compound; space group; theory; result; experiment
PtNbNBr4; P4; r²SCAN+rVV10; "ρ 5.47 g/cm3; ΔE vs. competing phases 444 meV atom⁻¹; cohesive energy (E_coh) 3.73 eV atom⁻¹"; -
ZnIBr; C2/m; r2SCAN; "ρ 3.99 g/cm3; ΔE vs. competing phases 22 meV atom⁻¹; cohesive energy (E_coh) 2.21 eV atom⁻¹"; -
LiWO3F; C2/m; r²SCAN+rVV10; "ρ 5.71 g/cm3; ΔE vs. competing phases 59 meV atom⁻¹; cohesive energy (E_coh) 5.80 eV atom⁻¹"; -
SrPtAs; P6_3/mmc; PBEsol; "ρ 8.57 g/cm3; D(E_F) 0.68 per eV per atom"; -
Cs2MgI2Br2; I4/mmm; r²SCAN+rVV10; "ρ 4.26 g/cm3; ΔE vs. competing phases 7 meV atom⁻¹; cohesive energy (E_coh) 3.09 eV atom⁻¹"; -
Rb2PdC2; P-3m1; r2SCAN; "ρ 3.78 g/cm3; ΔE vs. competing phases -7 meV atom⁻¹; cohesive energy (E_coh) 4.21 eV atom⁻¹"; -
Ga2O3; P2_1; r2SCAN; "ρ 6.07 g/cm3; cohesive energy (E_coh) 4.90 eV atom⁻¹"; "Ga2O3 (C2/m): cohesive energy 4.94 eV per atom (heats of formation); Ga2O3 (alpha, R-3c): density 6.44 g/cm³"
AgYOS; P4/nmm; r²SCAN+rVV10; "ρ 6.02 g/cm3; ΔE vs. competing phases 63 meV atom⁻¹; cohesive energy (E_coh) 5.57 eV atom⁻¹"; -
Sb2As2Se5I2; P2; r²SCAN+rVV10; "ρ 5.02 g/cm3; ΔE vs. competing phases 54 meV atom⁻¹; cohesive energy (E_coh) 2.76 eV atom⁻¹"; -
MgRu2Si; Fm-3m; r2SCAN; "ρ 8.04 g/cm3; ΔE vs. competing phases 65 meV atom⁻¹; cohesive energy (E_coh) 5.10 eV atom⁻¹; D(E_F) 0.79 per eV per atom"; -
NaAlO2; Pbca; r2SCAN; "ρ 2.84 g/cm3; ΔE vs. competing phases 15 meV atom⁻¹; cohesive energy (E_coh) 5.39 eV atom⁻¹"; NaAlO2 (β, Pna21): density 2.693 g/cm³
ZrPO3N; C2/m; r²SCAN+D4; ρ 4.72 g/cm3; -
FeNiAs; P-62m; r2SCAN; "ρ 8.14 g/cm3; D(E_F) 0.38 per eV per atom"; -
ZrAuIn2; P4/mmm; r2SCAN; "ρ 10.45 g/cm3; ΔE vs. competing phases 36 meV atom⁻¹; cohesive energy (E_coh) 3.92 eV atom⁻¹; D(E_F) 0.39 per eV per atom"; -
Cs2Se3S2; Cmc21; r2SCAN; "ρ 4.06 g/cm3; ΔE vs. competing phases 42 meV atom⁻¹; cohesive energy (E_coh) 2.83 eV atom⁻¹"; -
Co2TeO6; P-31m; r2SCAN; "ρ 6.77 g/cm3; ΔE vs. competing phases 57 meV atom⁻¹; cohesive energy (E_coh) 4.33 eV atom⁻¹"; -
Ba4(O2)Br6; Cmc2_1; r²SCAN+rVV10; "ρ 4.56 g/cm3; ΔE vs. competing phases 25 meV atom⁻¹; cohesive energy (E_coh) 4.40 eV atom⁻¹"; -
NdNbO4; C2/c; r2SCAN; "ρ 6.22 g/cm3; ΔE vs. competing phases -95 meV atom⁻¹"; -
K2ThMo3O12; C2/c; r2SCAN; "ρ 4.72 g/cm3; ΔE vs. competing phases -5 meV atom⁻¹; cohesive energy (E_coh) 5.82 eV atom⁻¹"; density 4.75 g/cm³ (monoclinically distorted scheelite, experimental)
B3 MgSe; -; r²SCAN+rVV10; "ρ 3.29 g/cm3; ΔE vs. competing phases 24 meV atom⁻¹; cohesive energy (E_coh) 3.71 eV atom⁻¹"; "MgSe (phase not stated): cohesive energy 662 kJ/mol (heats of formation); MgSe (rock salt, Fm-3m): density 4.2 g/cm³"
Zr2ReAl; F-43m; r2SCAN; "ρ 9.18 g/cm3; cohesive energy (E_coh) 5.82 eV atom⁻¹"; -
KSb(BO3)2; R-3; r2SCAN; "ρ 3.68 g/cm3; ΔE vs. competing phases -9 meV atom⁻¹; cohesive energy (E_coh) 5.50 eV atom⁻¹"; -
alpha-Al2O3; -; r2SCAN; "ρ 3.99 g/cm3; cohesive energy (E_coh) 6.45 eV atom⁻¹"; density 3970 kg/m³ (hexagonal), cohesive energy 731 kcal/mol, or 6.34 eV per atom (corundum)
Zr2Ge2SbTe; P4mm; r2SCAN; "ρ 7.43 g/cm3; ΔE vs. competing phases 20 meV atom⁻¹; cohesive energy (E_coh) 4.74 eV atom⁻¹; D(E_F) 0.28 per eV per atom"; -